First-principles data

ωB97X-D3(BJ) gives the transition state of the gas-phase protolysis WH2Cp2 + CH3CH(CH3)OH → WH(CH3CH(CH3)O)Cp2 + H2 (S = 0 pathway) an abs(ν_imag) of 1338 cm-1, a bond length d_W–H of the additional bond between the two reacting species of 2.41 Å, a Mayer bond order (MBO) of the additional W–H bond linking the reactants of 0.13 and a Hirshfeld charge of the first reactant fragment of 0.27 e.